Computed values

V_O defect in the interface region of HfO2 on GaAs(110), 0.8 Å into the amorphous HfO2 from interface 1, the upper (110) face of GaAs against HfO2, at a site bonded to 1 Ga + 2 Hf; hybrid DFT (HSE06) (remark: one site in one model; one charge is only metastable; a lower structure may be missing; this method missed its lab check); thermodynamic charge-state transition energy (+2/+1) from the valence band top of GaAs: -0.16 eV; depth of the (+2/+1) level below the GaAs conduction band minimum: 1.41 eV; +2/+1 trap level above the valence band edge of amorphous HfO2: 3.32 eV; conduction band minimum of amorphous HfO2 minus the (+2/+1) charge transition level: 2.24 eV; thermodynamic charge-state transition energy (+2/0) from the valence band top of GaAs: -0.22 eV; depth of the (+2/0) level below the GaAs conduction band minimum: 1.47 eV